Calculated properties

MACE-MPA-0 (machine-learned potential) run on tetragonal Co6PtRh in P4/mmm, ε_biax = -4.5% in the (100) plane, all other strains zero finished: E_strained − E_unstrained = 84.80 meV/atom, average in-plane normal stress (+ tensile, − compressive) = -28.90 GPa
MACE-MPA-0 (machine-learned potential) run on trigonal IrO6Ru2 in P-3m1, (0001)-plane biaxial strain: -0.8% finished: E_strained − E_unstrained = 1.477 meV/atom, average in-plane normal stress (+ tensile, − compressive) = -3.042 GPa
vdW-DF-C09 run on rocksalt rubidium fluoride in Fm-3m, -1% strain applied along the [001] axis finished: E_strained − E_unstrained = 0.493 meV/atom, σ_uniaxial (tensile > 0) = -0.766 GPa
GGA-PBEsol run on tetragonal K4O5W in I4, (110)-plane biaxial strain: -1% finished: E_strained − E_unstrained = 0.928 meV/atom, average in-plane normal stress (+ tensile, − compressive) = -0.692 GPa
PET-OMat-S (machine-learned potential) run on orthorhombic MoSiZr in Pnma, ε_biax = +1.5% in the (001) plane, all other strains zero finished: E_strained − E_unstrained = 9.263 meV/atom, average in-plane normal stress (+ tensile, − compressive) = 5.673 GPa
GGA-PBEsol run on CuAu-type IrNb, (100)-plane biaxial strain: -1.6% (remark: doubtful) finished: E_strained − E_unstrained = 14.43 meV/atom
MACE-MPA-0 (machine-learned potential) run on Mg2CoZn3 in R-3m, +3.6% shear strain between [11-20] and [1-100] finished: E_strained − E_unstrained = 2.529 meV/atom, shear component of the stress tensor = 1.456 GPa
DFT-LDA run on BiInSnTe4, freestanding sheet, +3% uniaxial strain along the shortest lattice vector finished: E_strained − E_unstrained = 3.401 meV/atom, 2D uniaxial stress σ (positive in tension) = 1.559 N/m
EAM (force field) run on orthorhombic AgAlCuPt in Pmmm, (001)-plane biaxial strain: +1.6% (remark: doubtful: it relaxed to a cell whose proportions differ from the given one's by over 8%) finished: E_strained − E_unstrained = 3.183 meV/atom, average in-plane normal stress (+ tensile, − compressive) = 2.083 GPa
GGA-PBEsol run on tetragonal ordered Si0.125Ge0.875 in P-4m2, +3% strain applied along the [001] axis finished: E_strained − E_unstrained = 6.095 meV/atom, σ_uniaxial (tensile > 0) = 2.960 GPa
r2SCAN meta-GGA run on cubic BaSnF6 (barium hexafluorostannate) in Fm-3m, (111)-plane biaxial strain: -0.8% finished: E_strained − E_unstrained = 0.278 meV/atom, average in-plane normal stress (+ tensile, − compressive) = -0.158 GPa
PET-OMat-S (machine-learned potential) run on monoclinic Li2RbSeTeTl in Pm, (001)-plane biaxial strain: +1.5% finished: E_strained − E_unstrained = 1.446 meV/atom, average in-plane normal stress (+ tensile, − compressive) = 0.506 GPa
GGA-PBEsol run on BaPbTi2O6 in Amm2, +2.4% uniaxial strain along [010] finished: E_strained − E_unstrained = 4.405 meV/atom, σ_uniaxial (tensile > 0) = 4.747 GPa
PET-OMAD-S (machine-learned potential) run on orthorhombic AgCaSb in Pnma, (001)-plane biaxial strain: +0.5% finished: E_strained − E_unstrained = 0.305 meV/atom, average in-plane normal stress (+ tensile, − compressive) = 0.398 GPa
BEEF-vdW run on TiPtS2Se2 in P-3m1, -2.25% biaxial strain in the (11-20) plane finished: E_strained − E_unstrained = 4.344 meV/atom, average in-plane normal stress (+ tensile, − compressive) = -1.270 GPa
PET-OMAD-S+D3(BJ) (machine-learned potential) run on tetradymite-type Sb2SeTe2 in R-3m, -1% biaxial strain in the (11-20) plane finished: E_strained − E_unstrained = 1.250 meV/atom, average in-plane normal stress (+ tensile, − compressive) = -0.747 GPa